DFT results

With one-shot HSE06 on r²SCAN+rVV10 orbitals and geometries, we obtain for a (0001)-cut slab of B4 (wurtzite, P63mc) ZnO with 7 cationic layers and vacuum on both sides (2×2 cell of 36 Å², terminated by 2 OH⁻ (positive face) and 2 H⁺ (negative face), with 1 Zn replaced by Be in the surface cation layer at the negative face) (remark: not checked against measurements) a solution energy (taking up wurtzite BeO and giving off wurtzite ZnO) of 0.364 eV per Be.
Calculations on an unsupported (-111) nanosheet comprising 6 cationic layers of m-ZrO2 (P21/c) (clean surfaces, 1 Be substituting for Zr and 1 O vacancy per 44 Å² cell, dopants in the surface cation layer) with one-shot HSE06 on r²SCAN+rVV10 orbitals and geometries (remark: not checked against measurements) yield a solution energy (taking up wurtzite BeO and giving off monoclinic ZrO2) of 1.002 eV per Be.